Computed values

Si13 Sn1 [I-4m2, tetragonal], neutral silicon self-interstitial (Si_{i}), 28-atom simulation cell by DFT-HSE06 => calculated highest occupied to lowest unoccupied eigenvalue gap 0.000 eV
Br6 Ge1 Tl1 Y1 [P312, trigonal], neutral thallium self-interstitial (Tl_{i}), 27-atom simulation cell by HISS (remark: doubtful) => calculated highest occupied to lowest unoccupied eigenvalue gap 0.567 eV
shortite Na2Ca2C3O9, oxygen-site chlorine (Cl_{O}) (site 3 of 4), 5.56% Cl-doped by DFT-PBEsol => calculated highest occupied to lowest unoccupied eigenvalue gap 1.195 eV
Al4 C1 O4 [Cmc21, orthorhombic], aluminum-site nickel (Ni_{Al}) (site 2 of 3), substituted fraction x = 1/24 by r²SCAN+rVV10 => calculated highest occupied to lowest unoccupied eigenvalue gap 1.419 eV
Cs2 F5 Mo1 [P4/mmm, tetragonal], neutral fluorine vacancy (V_{F}) (6-fold site), 32-atom simulation cell by DFT-PBEsol => calculated highest occupied to lowest unoccupied eigenvalue gap 0.229 eV
Ga4P2AsSb [Pm], neutral Ga-on-As antisite, 32-atom cell by DFT-HSE06 => calculated highest occupied to lowest unoccupied eigenvalue gap 0.000 eV
bunsenite (NiO), oxygen-site hydrogen (H_{O}), substituted fraction x = 1/16 by r²SCANh (remark: not the ground state; doubtful: the cell's symmetry or starting geometry may have kept it from a lower structure) => calculated highest occupied to lowest unoccupied eigenvalue gap 0.000 eV
F3 In1 V1 [Pm-3m, cubic], vanadium-site molybdenum (Mo_{V}), substituted fraction x = 1/6 by r²SCAN0 => calculated highest occupied to lowest unoccupied eigenvalue gap 0.000 eV